Calculated properties

dimerized surface with Cl–Si(O)–Si–H units by DFT-PBE => strain and crowding energy 0.97 eV per dimer, ionisation energy 5.40 eV
HO–Si–CH2–Si–F dimers at +0.5% strain by DFT-PBE => strain and crowding energy 0.02 eV per dimer
H3C–Si–Si–Cl dimers by DFT-PBE => strain and crowding energy 0.08 eV per dimer, ionisation energy 4.80 eV